Computed values

Q: What does r²SCAN give for TaSiC2 in P-4m2?
A: The E_form is 0.11 eV per atom.

Task: estimate the PET-OMAD-S (machine-learned potential) result for ordered In0.5Ga0.5N in P-4m2.
Answer: E_form -0.26 eV per atom

Q: What does PET-MAD-S 1.6 (machine-learned potential) give for GaAl2AsN4 in I-42m?
A: The E_form is -0.58 eV per atom.

Task: estimate the DFT-LDA result for MoNiAl2 in Fm-3m.
Answer: E_form -0.22 eV per atom

Q: What does GGA-PBEsol give for YPd2Sn in Fm-3m?
A: The E_form is -0.90 eV per atom.

Task: estimate the SevenNet-0 (machine-learned potential) result for Li3Ga2 in R-3m.
Answer: E_form -0.32 eV per atom

Experimentally, CdSe (hexagonal, P63mc) has a formation enthalpy of -144.8 kJ/mol (298 K).
Task: estimate the r²SCAN result for zinc-blende CdSe in F-43m.
Answer: E_form -0.75 eV per atom

Task: estimate the GGA-PBEsol result for ordered InP0.5As0.5 in I-42d.
Answer: E_form -0.20 eV per atom

Q: What does optB88-vdW give for Sc2YN3 in I4/mmm (remark: doubtful: it includes the strain energy of another functional's geometry)?
A: The E_form is -2.12 eV per atom.

Task: estimate the GGA-PBEsol result for AgCuSn in F-43m.
Answer: E_form 0.04 eV per atom

Q: What does DFT-LDA give for TiHfCAs in P3m1 (remark: doubtful: it includes the strain energy of another functional's geometry)?
A: The E_form is -0.78 eV per atom.

Q: What does DFT-LDA give for HfTi2N3 in I4/mmm?
A: The E_form is -2.12 eV per atom.

Task: estimate the r²SCAN+D3(BJ) result for NaGe2 in P-3m1.
Answer: E_form -0.07 eV per atom

Q: What does r²SCAN give for Cu2ScGaO4 in R-3m ((1,1) superlattice)?
A: The E_form is -2.05 eV per atom.

Task: estimate the PET-OMAD-S (machine-learned potential) result for antifluorite potassium telluride.
Answer: E_form -1.00 eV per atom

Q: What does SevenNet-l3i5+D3(BJ) (machine-learned potential) give for Rb2PtSi2 in P-3m1?
A: The E_form is 0.24 eV per atom.

Q: What does WC give for Cd2MgS2Se in I-4m2 (remark: doubtful: it includes the strain energy of another functional's geometry)?
A: The E_form is -0.86 eV per atom.

Task: estimate the r²SCAN result for CaGe2 in I4/mmm.
Answer: E_form -0.20 eV per atom

Experimentally, AlSb (F-43m) has a formation enthalpy of -50.2 kJ/mol (cubic, 298 K).
Q: What does PET-OMAD-S+D3(BJ) (machine-learned potential) give for AlSb in F-43m?
A: The E_form is -0.03 eV per atom.

Task: estimate the SevenNet-l3i5 (machine-learned potential) result for WVN in R3m.
Answer: E_form -0.40 eV per atom

Q: What does GGA-PBEsol give for WSi3C4 in P3m1?
A: The E_form is 0.02 eV per atom.

Task: estimate the r²SCAN result for cubic Rb2GeF6 in Fm-3m.
Answer: E_form -3.01 eV per atom

Task: estimate the r²SCAN result for InGaNAs in R3m.
Answer: E_form 0.12 eV per atom

Q: What does PET-MAD-S 1.6 (machine-learned potential) give for LiPbF3 in Pm-3m?
A: The E_form is -2.81 eV per atom.

Task: estimate the RPBE result for TaRhRu2 in P4/mmm.
Answer: E_form -0.33 eV per atom

Q: What does GGA-PBEsol give for pyrite-type NiAs2 in Pa-3?
A: The E_form is -0.27 eV per atom.

Q: What does GGA-PBEsol give for ordered SnSb0.75As0.25 in Pm-3m?
A: The E_form is -0.02 eV per atom.

Task: estimate the GGA-PBEsol result for WNbSi4 in P4/mmm.
Answer: E_form -0.51 eV per atom

Task: estimate the r²SCAN result for WTiC2 in P-6m2.
Answer: E_form -0.27 eV per atom

Q: What does r²SCAN give for ordered Sc0.5In0.25Al0.25N in Cmmm?
A: The E_form is -1.35 eV per atom.

Task: estimate the MACE-MPA-0 (machine-learned potential) result for ordered Ga0.25Sc0.25In0.5N in I-4m2.
Answer: E_form -0.31 eV per atom

Q: What does optB86b-vdW give for ScMgGe in P63/mmc (remark: doubtful: it includes the strain energy of another functional's geometry)?
A: The E_form is -0.50 eV per atom.